Computed values

Ni_Al substitutional defect at the Σ7 (321)[-111] symmetric tilt GB in NiAl (CsCl type), one antisite atom per 0.92 nm²; RPBE (remark: not checked against measurements); Rice-Wang change in the work of separation per antisite atom (negative if embrittling) (antisite atom at its most stable site on either fracture surface) 0.53 eV